When interstitial B in 4H-SiC in P63mc (4H polytype, charge +3, C3v symmetry, local vibrational mode: the highest of 2, in a phonon gap) is calculated with RPBE at r²SCAN's lattice (remark: its lab check passed, but had no case like this), the ν_harm is 655 cm-1. We ran rev-vdW-DF2 on the band of the bend of SiH bonded to three Si (4 modes per cell) at the reacting site before the step Si-H* + SiMe3Cl → Si-SiMe3* + HCl on (2×1)-reconstructed Si(100) surface with each dimer atom capped by a single H (1.2 nm² cell) and found that its intensity-weighted band center in the harmonic approximation is 592 cm-1. When the band of the C-H stretch of CH3 bonded to N (the 2nd highest in wavenumber of 3 such; 2 modes per cell) at the reacting site after the step N-H* + Hf(NEtMe)4 → N-Hf(NEtMe)3* + HNEtMe on AlN(10-10), with one NH2 on each top Al and one H on each top N (0.9 nm² cell) is calculated with rev-vdW-DF2 (remark: the product may have lower forms), the intensity-weighted band center in the harmonic approximation is 2878 cm-1. When a complex of a N-on-O antisite defect and an O monovacancy in disilicon dinitride oxide in Cmc2₁ (charge +1, Cs symmetry, local vibrational mode: the 2nd highest of 2, in a phonon gap) is calculated with PBEsol at r²SCAN's lattice (remark: its lab check passed, but had no case like this; the structure may be metastable in r2SCAN; may lie within the host's longitudinal optical band), the ν_harm is 789 cm-1. When a complex of a F interstitial and a H interstitial in bixbyite indium sesquioxide (charge 0, C1 symmetry, local vibrational mode: the 2nd highest of 6, a bend or wag of H across its bond to O) is calculated with r2SCAN meta-GGA, the ν_harm is 978 cm-1 and the harmonic wavenumber after ¹⁶O → ¹⁸O isotopic substitution of one oxygen atom 0.98 Å from the defect's hydrogen is 976 cm-1. When C at the P position in zinc-blende indium(III) phosphide in F-43m (charge -1, Td symmetry, local vibrational mode: the only one, 3-fold degenerate) is calculated with PBEsol at r²SCAN's lattice, the harmonic wavenumber for a supercell of 64 lattice sites with single-k-point sampling is 512 cm-1. When the band of the Mo-N stretch of N bonded to Mo and Si (mixed with the twist of NH2 bonded to two Si; one mode per cell) at the reacting site after the step N-H* + MoCl5 → N-MoCl4* + HCl on (0001)-oriented β-Si₃N₄ with 6.0 NH₂ and 6.0 NH surface species per nm² (1.5 nm² cell) is calculated with r²SCAN+rVV10 (remark: such values missed their lab check in r2SCAN+rVV10; the product may have lower forms), the ν̃_harm is 1087 cm-1. We ran DFT (PBEsol) on the band of the Ti-F stretch of F bonded to Ti (6 modes per cell) on fluorinated anatase TiO2(001), with 4.7 terminal F per nm² (1.3 nm² cell) (remark: such values missed their lab check in r2SCAN+rVV10; the real surface's full reconstruction is left out) and found that its intensity-weighted band center in the harmonic approximation is 797 cm-1.